Computed values

* the gas-phase reaction Mo(cyclo[CH2CHCHCHCHCHCH])(CO)2 + Si(NH2)4 → MoH(cyclo[CH2CHCHCHCHCHCH])(NHSi(NH2)3)(CO)2, second reactant: a molecular model of an amino group; surface modeled: silicon nitride: ωB97M-V//ωB97X-D3(BJ) ratio of the Eckart tunneling-corrected to the uncorrected rate constant for the highest TS at 100 °C 1.5, ratio of the Eckart tunneling-corrected to the uncorrected rate constant for the highest TS at 200 °C 1.3, ratio of the Eckart tunneling-corrected to the uncorrected rate constant for the highest TS at 300 °C 1.2, ratio of the Eckart tunneling-corrected to the uncorrected rate constant for the highest TS at 400 °C 1.1
* gas-phase silylation TiCpCl3 + SiH4 → Ti(SiH3)CpCl2 + HCl: ωB97M-V//ωB97X-D3(BJ) ratio of the Eckart tunneling-corrected to the uncorrected rate constant for the highest TS at 100 °C 1.1, ratio of the Eckart tunneling-corrected to the uncorrected rate constant for the highest TS at 200 °C 1.1, ratio of the Eckart tunneling-corrected to the uncorrected rate constant for the highest TS at 300 °C 1, ratio of the Eckart tunneling-corrected to the uncorrected rate constant for the highest TS at 400 °C 1
* the gas-phase reaction Hf(N(CH3)2)3Cp + SiH3OH → Hf(N(CH3)2)3(OSiH3) + CpH, second reactant: a molecular model of a lone silanol, in its smallest model; surface modeled: silica: ωB97M-V//ωB97X-D3(BJ) ratio of the Eckart tunneling-corrected to the uncorrected rate constant for the highest TS at 100 °C 2.4, ratio of the Eckart tunneling-corrected to the uncorrected rate constant for the highest TS at 200 °C 1.7, ratio of the Eckart tunneling-corrected to the uncorrected rate constant for the highest TS at 300 °C 1.4, ratio of the Eckart tunneling-corrected to the uncorrected rate constant for the highest TS at 400 °C 1.3
* gas-phase reaction Hf(CH3)2Cp2 + SiF(OH)(OSiH3)2 → Hf(OSiF(OSiH3)2)(CH3)2Cp + CpH, second reactant: a molecular model of a silanol beside a fluoride; surface modeled: silica: ωB97M-V//ωB97X-D3(BJ) ratio of the Eckart tunneling-corrected to the uncorrected rate constant for the highest TS at 100 °C 3, ratio of the Eckart tunneling-corrected to the uncorrected rate constant for the highest TS at 200 °C 1.9, ratio of the Eckart tunneling-corrected to the uncorrected rate constant for the highest TS at 300 °C 1.5, ratio of the Eckart tunneling-corrected to the uncorrected rate constant for the highest TS at 400 °C 1.4